DFT results

With HSE06, we obtain for W substituting for Zr (15-fold site) in Zr3Pd2Zn7 (space group C2/m) (1 in 9) a DOS within ~0.4 eV of EF of 0.582 states/eV per atom.

Calculations on orthorhombic WP₂ with OFR2 yield a DOS within ~0.4 eV of EF of 0.181 states/eV per atom.

With vdW-DF-cx, we obtain for a substitutional Au impurity at the Ge site in NbGe₂ (space group P3₂12) (1-in-18 replacement) a DOS within ~0.4 eV of EF of 0.352 states/eV per atom.

Calculations on a substitutional Pb impurity at the Al site (next to 4 Pt) in Pt₂CuAl₃ (space group P4̄m2) (1-in-12 replacement) with PBEsol yield a DOS within ~0.4 eV of EF of 0.396 states/eV per atom.

Calculations on Ga substituting for Re (next to 4 S and 2 Se) in MoReS3Se (space group Pmm2) (1 in 4) with HISS yield a DOS within ~0.4 eV of EF of 0.220 states/eV per atom.

With optB88-vdW, we obtain for a neutral Ge vacancy in Pd5InGe (space group P4/mmm) (28-atom cell) a DOS within ~0.4 eV of EF of 0.530 states/eV per atom.

Calculations on Rb2NbF6 (space group P-3m1) with HSEsol yield a DOS within ~0.4 eV of EF of 0.253 states/eV per atom.

Calculations on PdPt₂₃Te₁₂ (space group Cm) with PBEsol yield a DOS within ~0.4 eV of EF of 0.467 states/eV per atom.